1. amorphous Ta2O5–HfO2–Al2O3 (45.8 mol% Ta2O5, 47.3 mol% HfO2, 6.9 mol% Al2O3): r2SCAN with HSE06's shift (remark: a learned potential made the glass) calculated Tauc band gap 4.80 eV, index of refraction at 633 nm 2.070
2. amorphous Si0.92Zr0.08O1.53N0.31: r2SCAN with HSE06's shift (remark: a learned potential made the glass) calculated Tauc band gap 4.93 eV, index of refraction at 633 nm 1.632
3. a-HfAlO$_x$N$_y$ (Hf:Al = 75:25, O:N = 75:25): r2SCAN with HSE06's shift (remark: a learned potential made the glass) calculated Tauc band gap 3.76 eV, index of refraction at 633 nm 2.202
4. amorphous Bi2O3–SiO2–TiO2 (50.4 mol% Bi2O3, 42.1 mol% SiO2, 7.5 mol% TiO2): r2SCAN with HSE06's shift (remark: a learned potential made the glass) calculated Tauc band gap 3.73 eV, index of refraction at 633 nm 2.144